First-principles data

Calculations on ZnCdI4 (space group P222_1) with optB88-vdW yield a computed bandgap energy of 2.30 eV.